As4NaScZn4 in P2/m; r²SCAN; lowest optical phonon frequency at Γ (imaginary shown as negative): 64.69 cm-1
shandite-type Pb2Rh3Se2; PW91; near-Fermi-level density of states (DOS, window half-width ≈ 0.2 eV): 0.466 states/eV per atom
L12 AgPt3; GGA-PBEsol; ν_H: 0.359; speed of sound (longitudinal, polycrystalline): 4.259 km s⁻¹; speed of sound (shear waves, polycrystal): 1.995 km s⁻¹; θ_D from the mean sound velocity: 269.6 K
Ge6Si5Zr in Pmm2; GGA-PBEsol; density: 4.120 g/cm³; average nearest-neighbor distance: 2.414 Å; cell length a: 3.914 Å; cell length b: 12.16 Å; c: 5.654 Å; average distance from the Zr site to its 4 nearest neighbors: 2.638 Å
MoN3Ti2 in I4/mmm; PET-MAD-S 1.6 (machine-learned potential); elastic stiffness constant C11: 427.0 GPa; elastic stiffness constant C12: 269.6 GPa; elastic stiffness constant C13: 119.0 GPa; elastic stiffness constant C33: 569.0 GPa; elastic stiffness constant C44: -4.07 GPa
As2AuGaZn in P2/m; GGA-PBE; density: 7.727 g/cm³; average nearest-neighbor distance: 2.676 Å; cell length a: 4.041 Å; cell length b: 4.009 Å; c: 6.564 Å; angle β between the conventional lattice vectors a and c: 103.1 deg
Pb5Se3Te2 in C2/m, -2.4% biaxial (0001) strain at constant perpendicular cell length; r²SCAN; average nearest-neighbor distance: 3.095 Å; d_min(Te–first shell): 3.190 Å; first-shell Te bond distance (max.): 3.194 Å
Sr6Mn3SnO14 in Amm2; PBE+U; total magnetic moment per atom: 0.40 μ_B/atom